First-principles data

formula & case & theory & remark & result \\
\hline
gas-phase reaction AuCl(NH3) → AuCl + NH3 & - & ωB97M(2)//PBE0-D3(BJ) & this method missed its lab check & bond dissociation enthalpy (BDE) at 298 K 195.1 kJ/mol \\
the gas-phase reaction BMe2(OH) → BMe(OH) + Me & - & r²SCAN-D4//PBE0-D3(BJ) & not checked against measurements & bond dissociation enthalpy (BDE) at 298 K 399.9 kJ/mol \\
gas-phase reaction Mn(SiH3)(CO)5 → Mn(CO)5 + SiH3 & - & ωB97M-V//PBE0-D3(BJ) & not checked against measurements & bond dissociation enthalpy (BDE) at 298 K 264.3 kJ/mol; ΔG (298 K, 1 bar) 218 kJ/mol; ΔG (500 K, 1 bar) 186 kJ/mol; ΔG (700 K, 1 bar) 154 kJ/mol \\
gas-phase reaction Al(hfac)3 → Al(hfac)2 + hfac & hfac: hexafluoroacetylacetonato & PBE0-D3(BJ) & not checked against measurements & bond dissociation enthalpy (BDE) at 298 K 402.8 kJ/mol; ΔS of reaction at T = 298 K and p = 1 bar 227 J/(mol K) \\
the gas-phase reaction ZrCp(NMe2)3 → Zr(NMe2)3 + Cp & - & PBE0-D3(BJ) & not checked against measurements & bond dissociation enthalpy (BDE) at 298 K 391.7 kJ/mol; ΔS of reaction at T = 298 K and p = 1 bar 206 J/(mol K) \\
the gas-phase reaction CH3Cl → CH3 + Cl & - & r²SCAN-D4//PBE0-D3(BJ) & - & bond dissociation enthalpy (BDE) at 298 K 334.4 kJ/mol \\
the gas-phase reaction NbCl4(OtBu) → NbCl4 + OtBu & - & PBE0-D3(BJ) & not checked against measurements & bond dissociation enthalpy (BDE) at 298 K 321.2 kJ/mol; ΔS of reaction at T = 298 K and p = 1 bar 183 J/(mol K) \\
gas-phase reaction ZrF(OMe)3 → Zr(OMe)3 + F & - & CCSD(T)//PBE0-D3(BJ) & not checked against measurements & bond dissociation enthalpy (BDE) at 298 K 642.9 kJ/mol \\
the gas-phase reaction GeF4(CO) → GeF4 + CO & - & PBE0-D3(BJ) & not checked against measurements; a ligand is only loosely held & bond dissociation enthalpy (BDE) at 298 K 6.3 kJ/mol; ΔS of reaction at T = 298 K and p = 1 bar 104 J/(mol K) \\
gas-phase reaction BBr3(NCMe) → BBr3 + MeCN & NCMe: acetonitrile & PBE0-D3(BJ) & this method missed its lab check & bond dissociation enthalpy (BDE) at 298 K 54.3 kJ/mol; ΔS of reaction at T = 298 K and p = 1 bar 152 J/(mol K) \\
gas-phase reaction WCl → W + Cl & - & ωB97M-V//PBE0-D3(BJ) in PySCF & a ground state's spin is unsure & bond dissociation enthalpy (BDE) at 298 K 403.3 kJ/mol \\
gas-phase reaction LaCl3(NCMe) → LaCl3 + MeCN & NCMe: acetonitrile & r²SCAN-D4//PBE0-D3(BJ) & not checked against measurements & bond dissociation enthalpy (BDE) at 298 K 101.5 kJ/mol \\
gas-phase reaction NbOCl3 → NbOCl2 + Cl & - & PBE0-D3(BJ) & not checked against measurements & bond dissociation enthalpy (BDE) at 298 K 436.4 kJ/mol; ΔS of reaction at T = 298 K and p = 1 bar 153 J/(mol K) \\
gas-phase reaction Cu(hfac)2(OMe2) → Cu(hfac)2 + Me2O & hfac: hexafluoroacetylacetonato & ωB97M(2)//PBE0-D3(BJ) & this method missed its lab check & bond dissociation enthalpy (BDE) at 298 K 55.0 kJ/mol \\
gas-phase reaction Ti(NMe2)3(OSiH3) → Ti(NMe2)2(OSiH3) + NMe2 & - & r²SCAN-D4//PBE0-D3(BJ) & not checked against measurements & bond dissociation enthalpy (BDE) at 298 K 322.3 kJ/mol \\
gas-phase reaction NiMe2(cod) → NiMe(cod) + Me & cod: 1,5-cyclooctadiene & r²SCAN-D4//PBE0-D3(BJ) & - & bond dissociation enthalpy (BDE) at 298 K 199.7 kJ/mol \\